Calculated properties

When the (100) surface of TaNb (Pm-3m) is calculated with DFT (r2SCAN), the surface energy is 2.55 J/m2.
We ran DFT (r2SCAN) on Gd2Tl(10-10) (P63/mmc) and found that its surface energy is 1.02 J/m2.
When TiNi2Cu(121) (Pmmn) (no spin) is calculated with r²SCAN+rVV10, the surface energy is 2.60 J/m2.
We ran DFT (r2SCAN) on the (110) surface of CoBe3 (I4/mmm) and found that its surface energy is 2.88 J/m2.
When La3PtSn(301) (Pnma) is calculated with r²SCAN+rVV10, the surface energy is 0.92 J/m2.
We ran r²SCAN+rVV10 on LiUF5(100) (I41/a) and found that its surface energy is 0.74 J/m2.
When the (210) surface of Zn4TeS3 (P-43m) is calculated with DFT (r2SCAN), the surface energy is 0.71 J/m2.
We ran DFT (r2SCAN) on the (10-1) surface of Mg5CdO6 (C2/m) and found that its surface energy is 0.96 J/m2.